Relaxed structures from a DFT study of these cases, among others:
- the reaction Ca(OCH3)* + F* + CH3OH(g) → Ca(OCH3)2* + HF(g) at a top Ca atom (originally bonded to 7 F) on CaF2(111)
- the reaction Ca(OCH3)2* → Ca vacancy + Ca(OCH3)2(g) at a top Ca atom (originally bonded to 7 F) on CaF2(111)
- the reaction Ca* + 2 F* → Ca vacancy + CaF2(g) at a top Ca atom (originally bonded to 7 F) on CaF2(111)
- the reaction Ca* + 2 F* + 2 CH3OH(g) → Ca vacancy + Ca(OCH3)2(g) + 2 HF(g) at a top Ca atom (originally bonded to 7 F) on CaF2(111)
- the etch reaction CaF2(s) + 2 CH3OH(g) → Ca(OCH3)2(g) + 2 HF(g) of bulk CaF2 (Fm-3m)
- the reaction Ca(OCH3)* + F* + Si(CH3)3(OCH3)(g) → Ca(OCH3)2* + SiF(CH3)3(g) at a top Ca atom (originally bonded to 7 F) on CaF2(111)
- the reaction Ca* + 2 F* + 2 Si(CH3)3(OCH3)(g) → Ca vacancy + Ca(OCH3)2(g) + 2 SiF(CH3)3(g) at a top Ca atom (originally bonded to 7 F) on CaF2(111)
- a top Ca atom (originally bonded to 7 F) carrying 1 OCH3 (the surface has 1 F fewer) on CaF2(111)

They can include metastable forms and reference structures, such as a clean host or a free molecule. Learned potentials proposed many of the starting structures, and made any amorphous part.

A slab (2 C, 36 Ca, 70 F, 6 H and 2 O atoms), relaxed in r2SCAN+rVV10 with the first 24 atoms held:
116
Lattice="13.2681 0 0 6.634 11.4905 0 0 0 27.5" pbc="T T F"
F -0.001 0 6.001
F 6.634 0 6
F 3.317 1.915 6
F 9.951 1.915 6.001
F 6.633 3.83 6
F 13.267 3.83 6.002
F 3.317 5.744 6
F 9.951 5.745 6
F 6.634 7.66 6.001
F 13.268 7.66 6.001
F 9.951 9.575 6.001
F 16.585 9.576 6.001
Ca 2.211 -0.001 6.802
Ca 8.845 0 6.802
Ca 5.528 1.914 6.802
Ca 12.162 1.915 6.802
Ca 2.211 3.83 6.802
Ca 8.845 3.83 6.802
Ca 5.528 5.745 6.802
Ca 12.162 5.745 6.802
Ca 8.845 7.66 6.802
Ca 15.479 7.66 6.802
Ca 5.528 9.575 6.802
Ca 12.162 9.575 6.802
F 4.423 0 7.591
F 11.056 0 7.593
F 1.105 1.915 7.59
F 7.739 1.914 7.591
F 4.422 3.829 7.592
F 11.056 3.831 7.593
F 7.739 5.745 7.59
F 14.374 5.745 7.592
F 4.421 7.659 7.593
F 11.056 7.66 7.592
F 7.74 9.575 7.59
F 14.374 9.575 7.592
F 2.21 0.001 9.134
F 8.844 -0.001 9.137
F 5.53 1.915 9.136
F 12.162 1.915 9.137
F 8.844 3.828 9.135
F 15.478 3.831 9.135
F 5.528 5.744 9.135
F 12.164 5.744 9.136
F 8.844 7.658 9.135
F 15.478 7.661 9.138
F 12.165 9.575 9.134
F 18.794 9.575 9.134
Ca 4.422 -0.001 9.924
Ca 11.057 -0.001 9.927
Ca 1.106 1.914 9.922
Ca 7.739 1.915 9.925
Ca 4.422 3.83 9.926
Ca 11.056 3.829 9.926
Ca 7.74 5.745 9.922
Ca 14.373 5.744 9.926
Ca 4.422 7.66 9.926
Ca 11.055 7.661 9.924
Ca 7.74 9.575 9.92
Ca 14.373 9.575 9.926
F 6.633 0 10.717
F 3.319 1.919 10.71
F 9.95 1.914 10.716
F 6.635 3.831 10.717
F 13.269 3.829 10.717
F 3.316 5.746 10.715
F 9.953 5.741 10.71
F 6.631 7.662 10.711
F 13.265 7.659 10.718
F 9.953 9.575 10.707
F 16.584 9.575 10.717
F 6.632 11.487 10.713
F 1.113 1.902 12.248
F 7.747 5.757 12.249
F 7.754 9.573 12.244
F 4.413 0.003 12.252
F 7.739 1.917 12.26
F 4.425 3.837 12.261
F 11.059 3.822 12.261
F 14.374 5.744 12.26
F 11.042 7.658 12.253
F 17.685 7.662 12.262
F 14.37 9.575 12.26
F 17.686 11.489 12.263
Ca 6.629 0.001 13.046
Ca 9.951 1.914 13.048
Ca 6.635 3.835 13.046
Ca 13.27 3.824 13.046
Ca 9.952 5.745 13.049
Ca 16.584 5.747 13.048
Ca 6.637 7.664 13.049
Ca 13.262 7.659 13.047
Ca 16.583 9.576 13.05
Ca 3.316 1.915 13.051
Ca 9.949 9.575 13.058
Ca 6.639 11.486 13.053
F 8.841 -0.001 13.851
F 5.529 1.916 13.853
F 12.167 1.913 13.854
F 8.841 3.833 13.854
F 15.476 3.828 13.854
F 5.534 5.747 13.854
F 12.164 5.744 13.851
F 15.474 7.661 13.85
F 5.534 9.575 13.86
F 12.161 9.575 13.86
O 2.207 0.004 14.044
O 8.843 7.657 14.054
C 2.276 0.005 15.451
C 8.789 7.582 15.462
H 8.572 6.561 15.816
H 9.658 10.782 15.838
H 2.553 0.991 15.861
H 9.737 7.885 15.933
H 8.006 8.233 15.885
H 7.951 11.224 15.921

A molecule (2 C, 1 Ca, 6 H and 2 O atoms), relaxed in r2SCAN+rVV10:
11
pbc="F F F"
Ca -0.362 -0.085 -0.519
O -0.831 -1.745 0.541
C -1.101 -2.856 1.324
H -0.696 -3.779 0.883
H -2.182 -3.013 1.456
H -0.667 -2.767 2.332
O 0.532 1.674 -0.971
C 1.182 2.875 -1.208
H 0.484 3.726 -1.217
H 1.7 2.878 -2.179
H 1.941 3.093 -0.441
